First-principles data

Task: estimate the SG4 result for the neutral Cu vacancy in Cu3Pd2Ba (P6/mmm) (36-atom cell).
Answer: DOS within ~0.4 eV of E_F 0.333 states/eV per atom

Q: What does HISS give for a Ca atom occupying a vanadium lattice site in A15-type V3Ge (1 in 24)?
A: The DOS within ~0.4 eV of E_F is 0.572 states/eV per atom.